First-principles data

monoclinic glycine silver nitrate (C2H5AgN2O5) (space group No. 4)
functional: r2SCAN with spin–orbit coupling
VB spin splitting: 0.00 meV
CB spin splitting: 0.00 meV

Sc5MgAg4 (space group P4/mmm)
functional: DFT (r2SCAN)
Vzz(Mg): 0.27 ×10²¹ V/m²
Mg-site field-gradient asymmetry parameter: 0.00
absolute value of eQV_zz/h at the magnesium nucleus: 1.29 MHz
Mg NQR frequency ν_NQR (highest line): 0.387 MHz

triclinic C5H7N5O6 (space group No. 2)
functional: r2SCAN+rVV10
Bader partial charge averaged over C sites: 1.23 e
Bader partial charge averaged over H sites: 0.54 e
Bader partial charge averaged over O sites: -0.91 e
Bader partial charge averaged over N sites: -0.90 e

UCo4Sn (space group F-43m)
functional: DFT (r2SCAN)
real part ε1 of the complex permittivity for 633 nm light: -1.1
ε2 at 633 nm: 33

rhombohedral SrAg2PbBr6 (space group No. 148)
functional: r2SCAN+rVV10
splitting of the top two valence bands: 0.12 eV

monoclinic Sb2P4O13 (space group No. 15)
functional: r2SCAN+rVV10
CBM effective mass: 1.70 m0

DyRu2Si2 (space group I4/mmm)
functional: DFT (r2SCAN)
Vzz(Ru): 6.14 ×10²¹ V/m²
Ru-site field-gradient asymmetry parameter: 0.00
absolute value of eQV_zz/h at the ruthenium nucleus: 68.3 MHz
Ru NQR frequency ν_NQR (highest line): 20.5 MHz
Vzz(Si): 2.19 ×10²¹ V/m²
Si-site field-gradient asymmetry parameter: 0.00

monoclinic NpICl3 (space group No. 11)
functional: r2SCAN+rVV10 shifted to the HSE06 gap
static refractive index n(0): 2.03
optical dielectric constant: 4.11
real part of the complex refractive index at 589 nm: 2.23
birefringence in the long-wavelength limit: 0.407
589 nm birefringence: 0.588
direct-transition absorption onset at α = 1 × 10⁴ cm⁻¹: 2.04 eV

orthorhombic Sc3CBi (space group No. 65)
functional: DFT (r2SCAN)
Sc 3d electron count per atom (filled states): 1.8
mean energy of the filled scandium 3d states measured from the Fermi level: -2.34 eV
C 2p electron count per atom (filled states): 3.5
mean energy of the filled carbon 2p states measured from the Fermi level: -2.92 eV
Bi 6s electron count per atom (filled states): 1.7
mean energy of the filled bismuth 6s states measured from the Fermi level: -11.80 eV

Cu6Au5Sb (space group Immm)
functional: DFT (r2SCAN)
spectral reflectance R(λ) at 450 nm: 58 %
spectral reflectance R(λ) at 550 nm: 66 %
spectral reflectance R(λ) at 633 nm: 72 %
spectral reflectance R(λ) at 650 nm: 74 %

triclinic Ag7NbS6 (space group No. 1)
functional: hybrid DFT (HSE06)
calculated VBM–CBM gap: 1.53 eV

tetragonal MnNiIrGa (space group No. 119)
functional: DFT (r2SCAN)
CIELAB lightness L*: 83
CIELAB a*: -1
yellowness (b*): 2
chroma C*: 3